C₄H₆ (C2/m, #12), -2.25% biaxial strain parallel to (001) by r2SCAN+D3(BJ) (remark: doubtful) → V/N 8 A^3/atom